an isolated pair of neutral Rh and La atoms, lowest electronic state found, spin-unrestricted by scalar-relativistic r2SCAN → expectation value of S² (1.4 Å apart) 0.04, expectation value of S² (1.5 Å apart) 0.17, expectation value of S² (1.6 Å apart) 0.24, expectation value of S² (1.8 Å apart) 0.24, expectation value of S² (2 Å apart) 0.11
Sn:ZrO$_{2}$, tetragonal P42/nmc, 3.12% cation-site substitution with 1.56% O-site vacancies that are not charge-compensated, no applied stress, one SQS realization with cell contents Zr$_{31}$SnO$_{63}$ by HSE (remark: not checked against measurements) → shortest edge of the pseudocubic cell 5.078 Å, middle edge of the pseudocubic cell 5.078 Å, longest edge of the pseudocubic cell 5.210 Å
Pmmn Cu3Al(100) with one adsorbed O atom per cell, 92 Å² surface cell, with the a axis shorter than b by r²SCAN (remark: not checked against measurements) → fraction of reflected electrons that keep their in-plane wavevector 0.67, fraction of electrons reflected into another band 0.36
H_i point defect near the interface of a-HfO$_{2}$ on a-InGaZn$_{4}$O$_{7}$, 4.7 Å from interface 1 in a-HfO$_{2}$, bonded to 1 O for q = +1 and to 3 Hf for q = -1, E$_{F}$ at the VBM of a-InGaZn$_{4}$O$_{7}$, relative to H$_{2}$ molecules by r²SCAN (remark: one site in one model; not checked against measurements) → formation energy (charge +1) -2.90 eV, formation energy (charge -1) 3.20 eV
a-InGaZnO (In:Ga:Zn = 3:1:2), O atom (bonded to 2 In and 1 Ga; 2.73 Å from the defect) at interstitial H (charge -1; as H on metal; nearest metals Zn at 1.7 Å, Zn at 1.7 Å, In at 3.0 Å, In at 3.2 Å and Ga at 3.3 Å) by r²SCAN (remark: such values missed their lab check; a learned potential made the glass; the structure isn't a minimum in HSE06; usually not the lowest form at this charge; includes a lasting rearrangement of the glass) → quadrupole coupling C_Q of ¹⁷O 5.33 MHz, field-gradient asymmetry η 0.16
surface decomposition of AlHBr* to AlH* + Br* on the Al termination of Al$_{3}$Ti(110) by optB88-vdW//rev-vdW-DF2 (remark: this method puts whole depositions too far uphill) → reaction energy (each species adsorbed separately) 0.24 eV
vacuum-separated HfO$_{2}$ (112) slab containing 6 cation planes and constructed from the tetragonal structure (space group P42/nmc), orientation given in the axes of a 3.6 × 3.6 × 5.2 Å cell, both faces clean, constrained to its original symmetry by HSE06 on r2SCAN+rVV10 geometries (remark: not checked against measurements; keeps its phase only while its symmetry is held; the k-mesh can miss a band edge) → electron affinity (from the bulk band edge, mean of both faces) 0.75 eV
SiH3N(C(CH3)(NCH3))(CH3) adsorbed on Si-terminated IrSi(011) (axes b < a < c) by detailed balance with unit sticking on r2SCAN+rVV10//rev-vdW-DF2 (remark: the same calculation in rev-vdW-DF2 missed its lab check on binding energies; some starts fell apart, so it may be short-lived) → log10 of the desorption rate constant in s⁻¹ (200 °C) -2.0, log10 of the desorption rate constant in s⁻¹ (300 °C) 1.6, log10 of the desorption rate constant in s⁻¹ (400 °C) 4.1
gas-phase reaction As(OiPr)3 + H2O → As(OH)(OiPr)2 + iPrOH by PBE0-D3(BJ) (remark: not checked against measurements; the barrier from the reactants' complex may be much higher) → activation enthalpy at 298 K (one step, from separated reactants) 87.3 kJ/mol, activation entropy at 298 K and 1 bar (one step, from separated reactants) -166 J/(mol K)
a single Ru adatom on two layers of pseudomorphic Pd on Ru(0001) by transition-state theory on PBEsol with r2SCAN+rVV10's prefactor (remark: not checked against measurements; the added element's arrangement is assumed; only a scale, as the barrier is under 3 kT) → rate per path of hopping in the easiest direction (250 °C) 2.6e+11 s⁻¹, rate per path of hopping in the easiest direction (400 °C) 4.1e+11 s⁻¹
hydroxylated α-Al2O3(0001), with 15.3 bridging OH per nm², C atom (bonded to 3 H and C; one of 8 alike) of intact adsorbed Ti(OiPr)4, coverage 0.73 per nm² by r2SCAN+rVV10 → bond length C-H 1.09 Å, bond length C-C 1.52 Å, height above the adsorbate-free surface's top heavy atom 3.2 Å
anatase titania (I4$_{1}$/amd), Si replacing Ti by DD-RSH-CAM (remark: this charge state isn't settled) → distance from the Si atom to its nearest neighbour, O (charge +4) 1.62 Å, displacement of the Si atom from the lattice site (charge +4) 0.59 Å, distance from the Si atom to its nearest neighbour, O (charge +3) 1.63 Å, displacement of the Si atom from the lattice site (charge +3) 0.57 Å, distance from the Si atom to its nearest neighbour, O (charge +2) 1.64 Å, displacement of the Si atom from the lattice site (charge +2) 0.45 Å
Si(SiH$_{3}$)(SnH$_{3}$)(OH)-H in water, prior to attack on the bond marked by the dash by ωB97M-V/SMD//B3LYP-D4 → Si-H Wiberg bond order (bond to the leaving group) 0.93, intrinsic atomic orbital charge on the central Si 0.63 e, intrinsic atomic orbital charge on the leaving H -0.14 e, HOMO energy -8.923 eV, LUMO energy (may be a diffuse state) 0.758 eV
Sc$_{5}$Pt$_{9}$Si$_{7}$ (P-6), at the r2SCAN equilibrium geometry by LAK + Boltzmann transport with a constant relaxation time (remark: the same calculation in r2SCAN missed its lab check on Hall coefficients for a constant mean free path; so anisotropic that a polycrystal's value can lie far from the mean) → ordinary weak-field Hall coefficient at 295 K (negative if electron-like) (field along a) 22.2 ×10⁻¹⁰ m³/C, ordinary weak-field Hall coefficient at 295 K (negative if electron-like) (field along c) -31.3 ×10⁻¹⁰ m³/C, ordinary weak-field Hall coefficient at 295 K (negative if electron-like) (averaged over directions) 4.39 ×10⁻¹⁰ m³/C
β-Si$_{3}$N$_{4}$(0001) with 6.0 NH$_{2}$/nm² and 6.0 NH/nm², band of the rock of CH3 bonded to N (the 3rd highest in wavenumber of 3 such; 4 modes per cell) at the reacting site after the step N-H* + SiMe2(NMe2)2 → N-SiMe(NMe2)2* + CH4, 1.5 nm² supercell by r2SCAN+rVV10 (remark: not checked against measurements; the product may have lower forms) → infrared intensity (per cell, field normal to the surface) 7.5 km/mol
hydrogenated amorphous silicon carbonitride (SiCN:H) with 39% H (modelled as Si36N22C28H54), one HCl molecule by rev-vdW-DF2 on r2SCAN+rVV10 geometries (remark: not checked against measurements; the glass is a bond-switching model; for the intact gas, which may also react with the glass) → solution energy at the lowest site (from the free gas, negative if bound, median over 5 cells) -0.48 eV